Calculated properties

crystal & case & functional & remark & result \\
\hline
clean monoclinic HfO2(001) surface & surface Hf atom (bonded to 5 O, and to N of the adsorbate; 0.8 Å below the adsorbate-free surface's top heavy atom) beside intact adsorbed HNMe2, coverage = 0.95/nm2 & HSE06 ΔSCF on r2SCAN+rVV10 geometries & its lab check passed, but had no case like this; the surface is metastable, as it has a lower form; its calibration, in a metal, may not carry over; less sure for a transition metal in a compound & binding energy E_b of the hafnium 4f7/2 level with respect to the vacuum level of the surface without adsorbates (calibrated to one measured line) 22.10 eV \\
α-cristobalite SiO2 (101) with silanol number α_OH = 4.9 nm⁻² (single silanols) & Hf atom (in C2H3Cl2HfO2; bonded to 2 O and 2 Cl, and to 2 O of the surface) of the adsorbed product of the step O-HfCl3* + AcOH → O-HfCl2(OAc)* + HCl (earlier: HfCl4 binds at O-H and loses Cl as HCl), coverage = 0.61/nm2 & r2SCAN ΔSCF on r2SCAN+rVV10 geometries & its lab check passed, but had no case like this; its calibration, in a metal, may not carry over; the product may have lower forms; less sure for a transition metal in a compound & binding energy E_b of the hafnium 4f7/2 level with respect to the vacuum level of the surface without adsorbates (calibrated to one measured line) 23.25 eV \\
clean (111) surface of iridium & Hf atom (bonded to 4 N, and to 2 Ir of the surface) of intact adsorbed Hf(NEtMe)4, coverage = 0.63/nm2 & r2SCAN ΔSCF on r2SCAN+rVV10 geometries & its lab check passed, but had no case like this; its calibration, in a metal, may not carry over; less sure for a transition metal in a compound & binding energy of the Hf 4f7/2 photoemission line (zero at the Fermi level, calibrated using one measured line) 15.21 eV \\
clean (111) surface of rhodium & Hf atom (bonded to 3 N, H and C, and to 3 Rh of the surface) of intact adsorbed HfCp(NMe2)3, coverage = 1.01/nm2 & RPBE ΔSCF on r2SCAN+rVV10 geometries & its lab check passed, but had no case like this; partly dissociated, with a bond stretched by over 18%; its calibration, in a metal, may not carry over; less sure for a transition metal in a compound & binding energy of the Hf 4f7/2 photoemission line (zero at the Fermi level, calibrated using one measured line) 15.21 eV \\
Ru(0001)-(1×1)-H with H in all fcc hollows & Hf atom (in a molecule with no bond to the surface; bonded to 4 O) of intact adsorbed Hf(OMe)4, coverage = 0.99/nm2 & r2SCAN ΔSCF on r2SCAN+rVV10 geometries & its lab check passed, but had no case like this; its calibration, in a metal, may not carry over; the hole is probably overscreened in this small cell; less sure for a transition metal in a compound & binding energy of the Hf 4f7/2 photoemission line (zero at the Fermi level, calibrated using one measured line) 16.13 eV \\
clean (110) surface of tantalum & Hf atom (in C6H18HfN3; bonded to 3 N, and to Ta of the surface) of the adsorbed product of the step Hf(NMe2)4 → Hf(NMe2)3* + NMe2*, coverage = 0.81/nm2 & r2SCAN ΔSCF on r2SCAN+rVV10 geometries & its lab check passed, but had no case like this; its calibration, in a metal, may not carry over; the product may have lower forms; less sure for a transition metal in a compound & binding energy of the Hf 4f7/2 photoemission line (zero at the Fermi level, calibrated using one measured line) 14.88 eV \\
GaN(10-10), with one F on each top Ga and one H on each top N & Hf atom (in Cl4Hf; bonded to 4 Cl, and to 2 F of the surface) of reacted HfCl4 (turned into Cl4FHf (with F from the slab, on F and Ga)), coverage = 1.01/nm2 & PBEsol ΔSCF on r2SCAN+rVV10 geometries & its lab check passed, but had no case like this; its calibration, in a metal, may not carry over; other products may be lower; less sure for a transition metal in a compound & binding energy E_b of the hafnium 4f7/2 level with respect to the vacuum level of the surface without adsorbates (calibrated to one measured line) 22.59 eV \\